A (11-20) slab of RbDyO2 (space group R-3m) (film thickness 3.5 Å) was studied in r²SCAN, where its electron affinity equals 1.34 eV.

An As-on-Te substitution (As_Te) in Ra2TeF2 (space group I4/mmm) (on 1 of 5 sublattice sites) was studied in HSE06 (remark: doubtful: the cell's symmetry or starting geometry may have kept it from a lower structure), where its computed E_LUMO − E_HOMO equals 0.000 eV.

A neutral B monovacancy (V_B) (site 1 of 2) in InAl3B2P6 (space group P3m1) (36-atom supercell) was studied in r²SCAN, where its average outward breathing displacement of the defect's nearest neighbours equals 0.333 Å and its maximum displacement of a host atom from its unrelaxed position equals 0.470 Å.

Within r²SCAN, the (110) surface of YCuP (space group I41md) (4.1 Å film) is found to have a density of states N(E) averaged over approximately EF ± 0.2 eV of 0.520 states/eV per atom.

Ti3Pt4Si4 (space group C2/m) was studied in HSE06, where its density of states N(E) averaged over approximately EF ± 0.4 eV equals 0.255 states/eV per atom.

HfTa3V4C8 (space group Pm) was studied in r²SCAN, where its lattice parameter a equals 5.343 Å, its lattice constant b equals 3.074 Å and its c lattice constant equals 10.12 Å.

Within r²SCAN, a (110) slab of Mn5FeCo4 (space group P4/mmm) (film thickness 4.0 Å) is found to have a net magnetic moment μ of 3.10 Bohr magnetons per atom.

An O-on-N substitution (O_N) (site 3 of 3) in Hf5NbN6 (space group P-6m2) (on 1 of 24 sublattice sites) was studied in r²SCAN, where its density of states N(E) averaged over approximately EF ± 0.4 eV equals 0.260 states/eV per atom.